{"compound": "RhPt2Al2", "space_group": "P-3m1", "method": "r2SCAN meta-GGA", "remark": "without LO-TO splitting", "top zone-centre optical mode [cm-1]": 348}
{"compound": "BiSbO4", "space_group": "P1", "method": "HSE06 hybrid DFT", "theoretical band gap [eV]": 2.41}
{"compound": "InPO4", "space_group": "Cmmm", "system": "+5.4% shear strain between [010] and [100]", "method": "M06", "theoretical band gap [eV]": 3.68, "experimental value": "unstrained InPO4 (Cmcm): band gap = 3.8 eV"}
{"compound": "AgCaAsO4", "space_group": "I-4", "method": "r2SCAN meta-GGA", "hole effective mass (harmonic mean over directions) [m0]": 2.592}
{"compound": "thortveitite-type Sc2Si2O7", "system": "+2.4% biaxial strain in the (001) plane", "method": "r2SCAN meta-GGA", "lowest zone-center optical phonon frequency (negative if imaginary) [cm-1]": 137.8, "mean electronic dielectric constant ε_∞": 3.347, "static refractive index n(0) averaged over directions": 1.829, "experimental value": "unstrained Sc2Si2O7 (thortveitite, C2/m): refractive index = 1.809 (single crystal, at 589 nm, greatest principal value)"}
{"compound": "In2CO", "space_group": "I-42d", "method": "SOGGA", "electronic DOS in a window of about ±0.2 eV centered on the Fermi energy [states/eV per atom]": 0.119}
{"compound": "Pd3Au", "space_group": "Cmmm", "method": "DFT (PBEsol)", "electronic DOS in a window of about ±0.2 eV centered on the Fermi energy [states/eV per atom]": 1.457, "free-carrier plasma energy averaged over all directions [eV]": 6.334, "⟨ρλ⟩ (orientational average) [10⁻¹⁶ Ω m²]": 5.842}
{"compound": "Bi2S2Te", "space_group": "C2/m", "system": "-1.5% uniaxial strain along [100]", "method": "rVV10", "remark": "doubtful: it relaxed to a cell whose proportions differ from the given one's by over 8%", "strain-induced change in total energy [meV/atom]": 1.097, "applied uniaxial stress (σ > 0 for tension) [GPa]": -0.784}
{"compound": "BaMgAsF", "space_group": "P4/nmm", "method": "HSE06 hybrid DFT", "theoretical band gap [eV]": 2.23}
{"compound": "cubic Laves phase TaCr2", "method": "GAM", "electronic DOS in a window of about ±0.2 eV centered on the Fermi energy [states/eV per atom]": 0.979}
{"compound": "NaCeS2", "space_group": "R-3m", "system": "on the lattice of NaCeSe2", "method": "LDA+SOC", "maximum site-projected spin moment [Bohr magnetons]": 0.872, "magnitude of the largest atomic orbital magnetic moment [Bohr magnetons]": 1.154}
{"compound": "BaPdZn2", "space_group": "R-3m", "method": "HSE06 hybrid DFT", "electronic DOS in a window of about ±0.2 eV centered on the Fermi energy [states/eV per atom]": 0.522, "Fermi velocity averaged over the Fermi surface [10⁵ m/s]": 5.820}